DFT results

Within GGA-PBE, GeSi₂O₆ (C2, No. 5) (+1% uniaxial strain along [010]) is found to have a lattice constant a of 8.797 Å, a lattice constant b of 5.054 Å, a lattice constant c of 5.568 Å, a density of 3.016 g/cm³, a mean distance to the nearest neighbour of 1.645 Å and a shortest distance from O to its first shell of neighbours of 1.628 Å. Within r²SCAN, CuPt-ordered In2AsSb (R3m) is found to have an energy relative to the P4mm structure of -242.1 meV/atom.